rock-salt CsF (Fm-3m) was studied in DD-RSH-CAM with spin-orbit coupling, where its theoretical VBM–CBM gap equals 10.7 eV. In the lab, CsF (Fm-3m) shows a band gap of 9.8 eV (NaCl structure).
Within DFT (r2SCAN), CaCe2Os3Si3 (P4/nmm, no. 129) is found to have a volume of 20 Å³/atom.
Within r²SCAN, static, by perturbation theory, Li2ZnSiS4 (Pc, no. 7) is found to have a static powder SHG coefficient of 3.68 pm/V and a static SHG d_max (parallel polarizations) of 6.30 pm/V.
rocksalt mercury sulfide (Fm-3m, no. 225) was studied in DFT (PBE), where its E_f equals 0.0 eV/atom. In the lab, HgS (α, P3121) shows a formation enthalpy of -58 kJ/mol.